First-principles data

Compound; System; Method; Remark; Result
reaction of HCl with Al(NH2)2(NH3)–NHAl(NH2)2(NH3) (model compound for AlN) that cleaves the Al–N linkage in aqueous solution; 3 more waters included explicitly, 1 mol dm⁻³ etchant with its components already associated, proceeds directly with no adduct; LC-ωPBE-D3(BJ)/SMD//B3LYP-D4; "this method missed its lab check; the change with temperature is unreliable; the metal has fewer neighbors than in many solids, so may react far more easily than its film; the metal may hold too few waters; ωB97M-V's barriers on metals are below measured ones; forms with a further bridge, which can be much lower, were left out"; log10 of the Eyring rate per bond in s⁻¹ (80 °C, 1 mol/L of preassociated etchant) -2.7
reaction of HF with Sn(OH)F2–OSn(OH)3 (model compound for SnO2) that cleaves the Sn–O linkage in aqueous solution; extra explicit waters: 3, etchant: 1 M, path: new group binds to the metal first; LC-ωPBE-D3(BJ)/SMD//B3LYP-D4; "this method missed its lab check; the change with temperature is unreliable; the metal has fewer neighbors than in many solids, so may react far more easily than its film; the metal may hold too few waters; ωB97M-V's barriers on metals are below measured ones; forms with a further bridge, which can be much lower, were left out"; log10 of the Eyring rate per bond in s⁻¹ (80 °C, 1 mol/L of etchant) 3.2
cleavage of the Ga–As bond by aqueous OH⁻ in the GaCl2(H2O)-AsH2 cluster model of GaAs; with 3 extra water molecules treated explicitly, 1 mol L⁻¹ etchant, via hydrolysis; ωB97M-V/C-PCM//B3LYP-D4; "this method missed its lab check; the metal has fewer neighbors than in many solids, so may react far more easily than its film; the metal may hold too few waters; ωB97M-V's barriers on metals are below measured ones"; log10 of the Eyring rate per bond in s⁻¹ (25 °C, 1 mol/L of etchant) -4.0
Si-C bond-breaking step in wet etching of low-k SiCOH (modeled by the Si(OH)3-CH3 cluster) by HF in water; with 4 extra explicit water molecules and 1 M etchant, via an associative route; LC-ωPBE-D3(BJ)/SMD//B3LYP-D4; "this method missed its lab check; the change with temperature is unreliable"; log10 of the Eyring rate per bond in s⁻¹ (80 °C, 1 mol/L of etchant) -14.2
aqueous-phase water attack that cleaves the Si-O bond of a low-k carbon-doped oxide model (the Si(CH3)(OH)2-OSiH3 cluster); 1 further explicit water, in pure water, direct path with no adduct; DLPNO-CCSD(T)/CBS//B3LYP-D4 plus ωB97M-V/SMD solvation; "this method missed its lab check; the change with temperature is unreliable"; "log10 of the Eyring rate per bond in s⁻¹ (80 °C, in pure water) -8.8; log10 of the Eyring rate per bond in s⁻¹ (160 °C, in pure water) -6.3"
Si-N bond breaking in silicon nitride (modeled by the cluster Si(NH2)3-NHSiH3) by an aqueous etchant of HF plus H3PO4; reactants plus 3 explicit H2O, preformed etchant complex conc. 1 M, associative mechanism; r2SCAN-D4/SMD//B3LYP-D4; "this method missed its lab check; the change with temperature is unreliable; probably overstates the barrier, as another protonated group would leave first; a deeper minimum may come first, from which it would be higher; ωB97M-V's Si-N barriers are far below those from measured etch rates"; "log10 of the Eyring rate per bond in s⁻¹ (80 °C, 1 mol/L of preassociated etchant) 6.4; log10 of the Eyring rate per bond in s⁻¹ (160 °C, 1 mol/L of preassociated etchant) 7.6"
aqueous Si-Si bond oxidation by H2O2 with added HCl in the SiH(SiH3)F-SiH3 cluster used to model silicon; 3 extra waters included explicitly, relative to the preassociated etchant at 1 M, multistep oxidation path; ωB97M-V/C-PCM//B3LYP-D4; "this method missed its lab check; the change with temperature is unreliable"; log10 of the Eyring rate per bond in s⁻¹ (80 °C, 1 mol/L of preassociated etchant) -4.7
In-N cleavage by H3PO4(aq) in a model of InN in alkali (cluster: [In(OH)3-NH2]⁻); extra explicit waters: 3, etchant: 1 M, path: new group binds to the metal first; PBE0-D3(BJ)/SMD//B3LYP-D4; "this method missed its lab check; the change with temperature is unreliable; the metal has fewer neighbors than in many solids, so may react far more easily than its film; the metal may hold too few waters; ωB97M-V's barriers on metals are below measured ones"; "log10 of the Eyring rate per bond in s⁻¹ (80 °C, 1 mol/L of etchant) 5.3; log10 of the Eyring rate per bond in s⁻¹ (160 °C, 1 mol/L of etchant) 6.7"